First-principles data

We ran RPBE on B diffusion along the W Σ13(431)[-111] symmetric tilt GB (bcc) (remark: the same calculation in r2SCAN missed its lab check) and found that its ΔE for moving the solute from its most stable bulk W site to the segregation site (negative = downhill) is -2.99 eV.